First-principles data

Formula & Method & Remark & Result \\
\hline
F-43m AgI(100) on P21/c Ag2SiS3(001) & r²SCAN+rVV10 & - & work per unit area to separate the interface into two free surfaces 0.561 J/m2; shortest nearest-neighbor distance across the interface 2.56 Å; potential step due to the interface dipole 0.482 eV \\
I-42d SiO2(110) on P21 HfZrO4(001) [ferroelectric hafnia (100)] & r²SCAN+rVV10 & - & work per unit area to separate the interface into two free surfaces 3.20 J/m2; shortest nearest-neighbor distance across the interface 1.64 Å; potential step due to the interface dipole 1.35 eV \\
Ni$_3$Sn$_4$(100)/CaS(100) interface, fit 2 & r²SCAN+rVV10 & this method failed a lab check: work of separation & work per unit area to separate the interface into two free surfaces 1.33 J/m2 \\
MgO(100)/InP(100) interface & r²SCAN+rVV10 & - & work per unit area to separate the interface into two free surfaces 0.694 J/m2; shortest nearest-neighbor distance across the interface 2.28 Å; potential step due to the interface dipole -1.21 eV \\